- Al8P5As3 (space group Amm2), on the lattice of Al8P5Sb3: hybrid DFT (HSE06) mean distance to the nearest neighbour 2.469 Å, mean distance from the As site to its 4 nearest neighbours 2.517 Å
- CdGePSb (space group I212121), on the lattice of CdGePAs: DFT (r2SCAN) mean distance to the nearest neighbour 2.409 Å, mean distance from the Sb site to its 4 nearest neighbours 2.608 Å
- GeSb2S4 (space group R3m), +1.6% (0001) biaxial strain, out-of-plane dimension fixed: rev-vdW-DF2 mean distance to the nearest neighbour 2.678 Å, shortest distance from S to its first shell of neighbours 2.548 Å, longest distance from S to its first shell of neighbours 2.933 Å
- FePd4Au (space group Pmmm), spin spiral with a rotation angle of 90°: DFT-PBEsol mean distance to the nearest neighbour 2.670 Å
- ordered CdSe0.8Te0.2 (space group I4/mmm), lattice parameters set to Sn5Se4Te values: DFT (r2SCAN) mean distance to the nearest neighbour 2.865 Å, mean distance from the Cd site to its 6 nearest neighbours 3.047 Å
- PdNi2Zn (space group P4/mmm), lattice parameters set to PdNi2Al values: DFT-PBEsol mean distance to the nearest neighbour 2.556 Å, mean distance from the Zn site to its 12 nearest neighbours 2.575 Å
- TlCoCrO6 (space group P312): DFT (r2SCAN) (remark: doubtful: the cells may be in different spin or electronic states, so their differences needn't come from the stated change) mean distance to the nearest neighbour 1.883 Å
- Cd5Mg2Te7 (space group R3m), -2.4% strain along [0001], no Poisson relaxation: DFT (r2SCAN) mean distance to the nearest neighbour 2.794 Å, shortest distance from Cd to its first shell of neighbours 2.808 Å, longest distance from Cd to its first shell of neighbours 2.819 Å
- Sr2CuSb2O8 (space group C2/m), lattice parameters set to Sr2CuP2O8 values: DFT (r2SCAN) mean distance to the nearest neighbour 1.922 Å, mean distance from the Sb site to its 4 nearest neighbours 1.858 Å
- Pd4NiCuSn2 (space group Pmmm), +4.5% shear strain between [010] and [001]: DFT (r2SCAN) mean distance to the nearest neighbour 2.682 Å, shortest distance from Ni to its first shell of neighbours 2.637 Å, longest distance from Ni to its first shell of neighbours 2.802 Å
- ZrTiSe2H2Br2 (space group R3m), -2.25% biaxial strain in the (0001) plane, other dimensions held: HSE06+D3 mean distance to the nearest neighbour 2.303 Å, shortest distance from Se to its first shell of neighbours 2.561 Å, longest distance from Se to its first shell of neighbours 2.694 Å
- ScGe2 (space group Cmcm), [100], [001] shear strain component = +1.12%: DFT (r2SCAN) mean distance to the nearest neighbour 2.669 Å, shortest distance from Sc to its first shell of neighbours 2.783 Å, longest distance from Sc to its first shell of neighbours 3.073 Å
- BaCrPO6 (space group P312), lattice parameters set to BaMoPO6 values: DFT (r2SCAN) mean distance to the nearest neighbour 1.869 Å, mean distance from the Cr site to its 6 nearest neighbours 1.906 Å
- Ga5N2As3 (space group R3m), lattice parameters set to Ga5N2P3 values: DFT (r2SCAN) mean distance to the nearest neighbour 2.126 Å, mean distance from the As site to its 4 nearest neighbours 2.311 Å
- Cd4SnS2Se3 (space group R-3m), lattice parameters set to Pb4SnS2Se3 values: DFT (r2SCAN) mean distance to the nearest neighbour 3.006 Å, mean distance from the Cd site to its 6 nearest neighbours 3.002 Å
- ordered Hg0.5Cd0.5S (space group R3m), lattice parameters set to HgZnS2 values: DFT-PBEsol mean distance to the nearest neighbour 2.427 Å, mean distance from the Cd site to its 4 nearest neighbours 2.425 Å
- Pb2ScBiO6 (space group Fm-3m), lattice parameters set to Pb2ScNbO6 values: hybrid DFT (HSE06) mean distance to the nearest neighbour 2.197 Å, mean distance from the Bi site to its 6 nearest neighbours 2.028 Å
- CaTa2O6 (space group P4/mmm), lattice parameters set to SrTa2O6 values: hybrid DFT (HSE06) mean distance to the nearest neighbour 2.047 Å, mean distance from the Ca site to its 12 nearest neighbours 2.709 Å
- Na4Al4As3P (space group P1), lattice parameters set to Na4In4As3P values: DFT (r2SCAN) mean distance to the nearest neighbour 2.728 Å, mean distance from the Al site to its 4 nearest neighbours 2.626 Å
- CoNi2Pd (space group P4/mmm), lattice parameters set to CoPt2Pd values: DFT-PBEsol mean distance to the nearest neighbour 2.603 Å, mean distance from the Ni site to its 12 nearest neighbours 2.698 Å
- TiS2, sheet: DFT (r2SCAN) mean distance to the nearest neighbour 2.424 Å, height between the outermost atoms 2.806 Å, lattice constant a 3.424 Å, mean distance from the S site to its 3 nearest neighbours 2.424 Å
- Cd3Zn2Te5 (space group Cm), +1.6% biaxial strain in the (100) plane, other dimensions held: DFT (r2SCAN) mean distance to the nearest neighbour 2.730 Å, shortest distance from Zn to its first shell of neighbours 2.661 Å, longest distance from Zn to its first shell of neighbours 2.722 Å
- HfZrTaS6 (space group P3m1), lattice parameters set to HfZrTaSe6 values: r2SCAN+D3(BJ) mean distance to the nearest neighbour 2.551 Å, mean distance from the S site to its 3 nearest neighbours 2.551 Å
- Pt2Cu3 (space group I4/mmm), lattice parameters set to Au2Cu3 values: DFT (r2SCAN) mean distance to the nearest neighbour 2.604 Å, mean distance from the Pt site to its 14 nearest neighbours 2.812 Å
- YRuIr (space group Imma), -3.6% biaxial strain in the (001) plane, other dimensions held: DFT (r2SCAN) mean distance to the nearest neighbour 2.687 Å, shortest distance from Ru to its first shell of neighbours 2.488 Å, longest distance from Ru to its first shell of neighbours 2.627 Å
- YSn3 (space group P4/mmm), lattice parameters set to NpSn3 values: DFT-PBEsol mean distance to the nearest neighbour 3.224 Å, mean distance from the Y site to its 12 nearest neighbours 3.230 Å
- Ac2SiI2 (space group P-3m1), +2% (0001) biaxial strain, out-of-plane dimension fixed: rev-vdW-DF2 mean distance to the nearest neighbour 3.298 Å, shortest distance from Ac to its first shell of neighbours 3.210 Å, longest distance from Ac to its first shell of neighbours 3.430 Å
- W4Ta3ReSn4 (space group Amm2), lattice parameters set to W4ReMo3Sn4 values: DFT (r2SCAN) mean distance to the nearest neighbour 2.729 Å, mean distance from the Ta site to its 13 nearest neighbours 2.941 Å
- V5RuGe2 (space group P-4m2), -2.4% strain along [100], no Poisson relaxation: DFT (r2SCAN) mean distance to the nearest neighbour 2.392 Å, shortest distance from Ge to its first shell of neighbours 2.572 Å, longest distance from Ge to its first shell of neighbours 2.690 Å
- HfPtNi4 (space group F-43m), +3.38% shear strain between [001] and [110]: DFT (r2SCAN) mean distance to the nearest neighbour 2.468 Å, shortest distance from Hf to its first shell of neighbours 2.743 Å, longest distance from Hf to its first shell of neighbours 2.943 Å
- BaMg5Ni2 (space group Immm), lattice parameters set to BaMg5Au2 values: DFT (r2SCAN) mean distance to the nearest neighbour 2.791 Å, mean distance from the Ni site to its 7 nearest neighbours 2.733 Å
- PbC2O4 (space group C2/c), lattice parameters set to SnC2O4 values: r2SCAN+rVV10 mean distance to the nearest neighbour 1.427 Å, mean distance from the Pb site to its 4 nearest neighbours 2.459 Å